Calculated properties

Crystal, Space group, System, Theory, Remark, Result
VCr5, Cmmm, "(100) surface, 12.0 Å film", TM, doubtful: it includes the strain energy of another functional's geometry, surface energy 3.76 J/m^2
V6Ga2C(101) surface, "I4/mmm, no. 139", 8.8 Å film, HSE, -, electronic DOS in a window of about ±0.2 eV centered on the Fermi energy 0.394 states/eV per atom
In4P3As(11-20) surface, "R3m, no. 160", 4.2 Å film, GGA-PBEsol, -, surface energy 0.53 J/m^2
Mn7InN2, "P4/mmm, no. 123", "neutral missing N atom (v(N)), 40-atom cell, from the pure elements", r²SCAN, -, E_f 2.11 eV
Al7PAs6, R3m, "neutral Al-on-As antisite (site 5 of 6), 42-atom cell, from the pure elements", r²SCAN, -, E_f 4.25 eV
SrLaCuTe3, "Cmcm, no. 63", "substitutional Zn impurity at the Cu site (Zn(Cu)), 1 in 6", PET-OMat-S+D3(BJ) (machine-learned potential), -, ΔE_sub 0.02 eV
Ba2SnTiO6, Fm-3m, -, DFT-LDA, -, calculated VBM–CBM gap 3.13 eV
MgLa3Al2, "P-3m1, no. 164", "neutral missing Al atom (v(Al)) (site 3 of 3), 48-atom cell", HSE, -, electronic DOS in a window of about ±0.4 eV centered on the Fermi energy 0.617 states/eV per atom
HfRhCoGa, F-43m, "(110) surface, 8.6 Å film", GGA-PBEsol, -, net magnetization 0.00 μB/atom
VPt3, "P21/m, no. 11", -, r²SCAN, -, electronic DOS in a window of about ±0.4 eV centered on the Fermi energy 0.828 states/eV per atom
MnNiN2, "I-42d, no. 122", -, GGA-PBEsol, -, electronic DOS in a window of about ±0.2 eV centered on the Fermi energy 0.705 states/eV per atom
RhAg8, I4/mmm, -, vdW-DF-C09, doubtful: it includes the strain energy of another functional's geometry, E_f 0.09 eV/atom